Calculated properties

Cs2TlSbI6 (space group Fm-3m) by HSE06 → volume 51.2 Å³/atom